Simulation summary

We ran HSE06 hybrid DFT on a (100) slab of TiVF6 [#225] (F-terminated, with TiVF4 beneath, from the bulk band edges) and found that its electron affinity is 4.5 eV.
We ran HSE06 hybrid DFT on the (001) surface of ZnGaAlTe4 [I-4] (ending in half a plane of Ga over 2 Te, from the bulk band edges) and found that its electron affinity is 3.5 eV.
When a (110) slab of double perovskite barium yttrium tantalate [#225] (terminated by 2 O, with Ba2YTaO2 beneath, from the bulk band edges) is calculated with r2SCAN meta-GGA, the electron affinity is 1.9 eV.
We ran r2SCAN meta-GGA on the (10-10) surface of gamma-MnS [P63mc] (ending in MnS over MnS, from the bulk band edges) and found that its electron affinity is 3.6 eV.